## zinc-blende GaAs [F-43m], vacancy of Ga, in its lowest form at each charge
HSE06 results
relaxation volume (charge -1, Fermi level at the valence band top): -11.7 Å³
relaxation volume (charge -1, Fermi level at the conduction band bottom): -30.4 Å³
slope of the formation energy with tensile biaxial strain in the (001) plane (charge -1, Fermi level at the valence band top, minimum over orientations): 31 meV/%
slope of the formation energy with tensile biaxial strain in the (001) plane (charge -1, Fermi level at the valence band top, maximum over orientations): 75 meV/%
slope of the formation energy with tensile strain under uniaxial stress along [110] (charge -1, Fermi level at the valence band top, minimum over orientations): -10 meV/%
slope of the formation energy with tensile strain under uniaxial stress along [110] (charge -1, Fermi level at the valence band top, maximum over orientations): 40 meV/%

## Mo_6 on clean rutile TiO2(110), adsorption only, no surface reaction
PBEsol results
remark: the same calculation in r2SCAN+rVV10 missed its lab check; depends on the slab's thickness
energy of the heaped or upright form less the flat-lying form: -1.32 eV

## the gas-phase dissociative ionization e⁻ + Ru(allyl)I(CO) → RuI(CO) + allyl⁺ + 2 e⁻
r²SCAN-D4//ωB97X-D3(BJ) results
remark: not checked against measurements; a ground state's spin is unsure
thermochemical threshold energy at 0 K: 11.67 eV

## reaction Al(C2H5)(Cp)* → Al(C2H5)* + (Cp)* on Al-terminated θ-CuAl2(001)
rev-vdW-DF2 results
remark: this method missed its lab check; a bond is so stretched that an adsorbate may be little more than its pieces; the saddle has no imaginary mode on a rigid slab
activation barrier from the adsorbed reactant: 0.03 eV

## polar orthorhombic (Pca21) HfO2, clamped to the polar phase's (001) plane at +3% biaxial strain, in its own lowest orientation
r²SCAN+rVV10 results
effective coordination number of Hf: 6.5
mean bond length of Hf: 2.141 Å
effective coordination number of O: 3.3
mean bond length of O: 2.142 Å

## O vacancy with added 2 F near the interface of orthorhombic Hf0.5Zr0.5O2(100) on amorphous SiO2, in orthorhombic Hf0.5Zr0.5O2, 0.3 Å from interface 1
r²SCAN results
remark: one site in one model; the same calculation in HSE06 missed its lab check
transition level above valence band of orthorhombic Hf0.5Zr0.5O2 (+1/0): 0.46 eV

## gaseous In(nPr)3
PBE0-D3(BJ) results
In-C distance (centre to ligand): 2.183 Å
intrinsic atomic orbital charge on the central In: 0.89 e
Bader charge on the central In: 1.19 e

## amorphous hydrogenated silicon carbonitride (a-SiCN:H) containing 39 at.% hydrogen (Si36N22C28H54 model), reaction Si-CH3 + NH3 → Si-NH2 + CH4 of one molecule with one Si-CH3 bond, attack on Si bonded to 1 N and 3 C, cleaving one typical 1.87 Å bond to C that carries 3 H and 1 Si, at 105°, 113° and 116° to that bond
transition-state theory on r²SCAN+rVV10 results
remark: not checked against measurements; the glass is a bond-switching model; no tunnelling or back reaction
log10 of the prefactor in s⁻¹ (including the zero-point term, 900 °C): 14.3

## InP (F-43m) at a substitutional Be doping level of 6.1×10²⁰ cm⁻³ (In-site dopant fraction x = 3.12%), periodically repeated neutral impurity, at the pure host's r2SCAN+rVV10 lattice constants, SOC not included
r²SCAN results
remark: not checked against measurements
shift of the valence band edge on doping (aligned at the host's cores): 0.036 eV
spectral weight kept by the valence band edge: 98 %
share of the valence band edge on Be: 0.3 %
shift of the conduction band edge on doping (aligned at the host's cores): 0.048 eV
spectral weight kept by the conduction band edge: 100 %
share of the conduction band edge on Be: 0.7 %

## decomposition of surface-bound CH3CHC(O)CHC to surface-bound CH3CC(O)CHC and hydrogen adatom on Ru(0001)
harmonic transition-state theory on r²SCAN+rVV10//rev-vdW-DF2 results
remark: the same calculation in rev-vdW-DF2 missed its lab check on barriers
log10 of the forward rate constant in s⁻¹ (200 °C): 6.4
log10 of the forward rate constant in s⁻¹ (300 °C): 7.7
log10 of the forward rate constant in s⁻¹ (400 °C): 8.6
log10 of the backward rate constant in s⁻¹ (300 °C, per site at unit coverages): 7.9

## bare Si0.5Ge0.5(100), with buckled dimers (p(2×2)), removal of one surface atom as Si(g), surface unit cell of 1.23 nm²
rev-vdW-DF2//r²SCAN+rVV10 results
remark: not checked against measurements; an upper bound; one random arrangement of the alloy
removal energy (at the easiest site found, with any ligands taken from the surface): 5.21 eV

## the aqueous oxidation of the Ga-N bond of Ga(OH)2(H2O)-NH2 (a cluster model of GaN) by H2O2, 3 further explicit waters, etchant at 1 mol/L, multistep oxidation
r²SCAN-D4/SMD//B3LYP-D4 results
remark: this method missed its lab check; includes the metal's uptake of water; the metal may hold too few waters
Gibbs energy of the reactant complex relative to the separated reactants (25 °C): 1.4 kJ/mol
Gibbs energy of the first transition state relative to the separated reactants (Ga-O forms and 2 H transfers, 25 °C): 38.0 kJ/mol
Gibbs energy of the intermediate relative to the separated reactants (with the bond whole and a new group other than water on the metal, 25 °C): 7.9 kJ/mol
Gibbs energy of the second transition state relative to the separated reactants (N-O forms, Ga-N breaks, O-O breaks and H transfer, 25 °C): 106.7 kJ/mol
Gibbs energy of the product complex relative to the separated reactants (25 °C): -82.3 kJ/mol

## m-Hf0.5Zr0.5O2 (111) slab in vacuum (P21/c, 4 cation layers), clean surfaces, Hf and Zr occupying alternate lattice planes
HSE06 on r²SCAN+rVV10 geometries results
remark: not checked against measurements
surface energy (mean of both faces): 1.30 J/m2
energy relative to the bulk monoclinic (P21/c) phase: 495.3 meV per cation
magnitude of the difference between its faces' vacuum levels: 0.02 eV

## CoSi [P213], (201) surface, outer planes as cut: Si/Si/Si/Si at depths of 0.0/0.3/0.6/0.9 Å
r²SCAN+rVV10//rev-vdW-DF2 results
remark: not checked against measurements
surface energy (at mid-range chemical potentials): 2.66 J/m2

## cubic AlSb [#216], Zn_Al at the (111) intrinsic stacking fault, -1 charge state, referenced to the corresponding bulk site on the energetically favored side of the polar fault
PBEsol on rescaled r²SCAN geometries (VASP) results
remark: not checked against measurements; uncertain by about 0.005 eV from the potential step across the fault
site energy (0.5 Å from the fault's middle towards the cation face, in hexagonal stacking): 0.020 eV
site energy (3.1 Å from the fault's middle towards the anion face, in hexagonal stacking): 0.006 eV

## wurtzite ZnO [#186], oxygen monovacancy (V_O), defects of charge +2, no scattering by free electrons or holes, mean over crystal directions
HSE06 (partly with r²SCAN force constants) + T-matrix and Boltzmann transport results
remark: the same calculation in r2SCAN missed its lab check on dopants that give free carriers; the defect's scattering is probably a little low; a lower structure may have been missed; this charge state may not be the stable one
lattice thermal conductivity at 300 K (1e17 defects/cm³): 54.1 W/(m K)
lattice thermal conductivity at 300 K (1e18 defects/cm³): 53.4 W/(m K)
lattice thermal conductivity at 300 K (1e19 defects/cm³): 48.3 W/(m K)
lattice thermal conductivity at 300 K (1e20 defects/cm³): 31.2 W/(m K)
lattice thermal conductivity at 300 K (1e21 defects/cm³): 12.1 W/(m K)

## gas-phase ligand exchange between NbF5 and AlCl3 to form NbClF4 and AlCl2F
ωB97X-D3(BJ) results
reaction entropy at 298 K and 1 bar: 16.6 J/(mol K)
zero-point contribution to the reaction enthalpy: 0.2 kJ/mol

## CH3O adlayer on Al-terminated RuAl(100), 1.07 nm² surface supercell
RPBE//rev-vdW-DF2 results
remark: not checked against measurements; the surface itself rearranges; at best metastable in rev-vdW-DF2; a forced packing, past saturation
mean formation energy per adsorbate (13.0 per nm², against CH4(g), H2O(g) and H2(g)): 1.69 eV

## In-Ga-Zn oxide (amorphous, 1:3:6 metal atomic ratio), O atom (neighbours Ga at 1.82 Å (which has 4 O), Ga at 1.84 Å (4 O), Zn at 2.12 Å (4 O); 2.24 Å from the defect) at an O vacancy (charge +2; the missing O was bonded to 1 Ga and 3 Zn; nearest metals Zn at 1.9 Å, Zn at 2.4 Å, Ga at 2.8 Å, Zn at 3.0 Å and Zn at 3.1 Å), 1 eV broadening, energies calibrated against the measured ZnO peak
r²SCAN with half a core hole results
remark: such values missed their lab check; a learned potential made the glass
onset of the O K-edge absorption (where the cross-section reaches 0.25 Mb): 532.28 eV
centroid of the O K-edge absorption (over 528 to 548 eV): 539.07 eV
peak energy of the O K-edge absorption (1st of 2 peaks): 534.4 eV
peak energy of the O K-edge absorption (2nd of 2 peaks): 538.1 eV

## polar orthorhombic (Pca21) HfO2 with Y on 6.25% of the cation sites and Ta on 6.25% of the cation sites, (001) film, +2% biaxial strain, one Hf28Y2Ta2O64 SQS
r²SCAN+rVV10 results
remark: not checked against measurements
lattice constant a: 5.343 Å
lattice constant b: 5.131 Å
lattice constant c: 5.000 Å

## reaction Al(EtCp)(CH3)2* → Al(EtCp)(CH3)* + CH3* on Al/Ni-terminated NiAl(110)
r²SCAN+rVV10//rev-vdW-DF2 results
remark: this method puts whole depositions too far uphill
reaction energy (each species adsorbed separately): 0.04 eV

## α-quartz SiO2(0001) with 9.7 geminal silanols per nm², etch step (*O)Si(OH)3 + HCOOH(g) → *OH + Si(OCHO)(OH)3(g) (HCOOH breaking the last Si-O back bond; once the site has reacted with 1 H2O), 1.44 nm² cell
ωB97M-V//r²SCAN+rVV10 results
remark: not checked against measurements
adsorption energy before reaction (negative if bound): -0.69 eV
reaction energy (from the separated reactants to the separated products): 0.99 eV
reaction energy (from the separated reactants to the adsorbed products, before desorption): -0.16 eV
desorption energy of the gaseous product: 1.15 eV

## reaction Ir(acac)3(g) + 9 HCOOH(g) → Ir(s) + 24 CO(g) + 39/2 H2(g), acac: acetylacetonate
ωB97M-V with measured sublimation enthalpies results
remark: this method missed its lab check
reaction enthalpy at 298 K: 20.17 eV

## gas-phase reaction Pd(iPr-fmd)2 → Pd(iPr-fmd) + iPr-fmd, iPr-fmd: N,N'-diisopropylformamidinato
a collision-limit estimate on r²SCAN-D4//PBE0-D3(BJ) results
remark: not checked against measurements
log10 of an upper bound on the high-pressure rate constant in s⁻¹ (200 °C): -14.4
log10 of an upper bound on the high-pressure rate constant in s⁻¹ (300 °C): -8.0
log10 of an upper bound on the high-pressure rate constant in s⁻¹ (400 °C): -3.6